DFT results

1. ordered Ga0.75Al0.25As0.125P0.625Sb0.25 [No. 6]: GFN1-xTB (tight binding) Γ-point frequency of the computational cell's topmost phonon branch 376.8 cm^-1, ΔH_mix relative to Ga3AlAs3Sb (R3m) and Ga3AlP3Sb (R3m) -10.68 meV/atom
2. ordered Sn0.125Si0.1875Ge0.6875 [No. 6]: GFN1-xTB (tight binding) Γ-point frequency of the computational cell's topmost phonon branch 383.2 cm^-1, ΔH_mix relative to Sn5Ge11 (Pm) and Si5Ge11 (Pm) 10.91 meV/atom
3. MoNiAl4 [No. 139]: SevenNet-l3i5 (machine-learned potential) Γ-point frequency of the computational cell's topmost phonon branch 411.1 cm^-1
4. In2Ga2N3As [No. 8]: GFN1-xTB (tight binding) Γ-point frequency of the computational cell's topmost phonon branch 401.2 cm^-1, ΔH_mix relative to In4N3As (Cm) and Ga4N3As (Cm) -42.34 meV/atom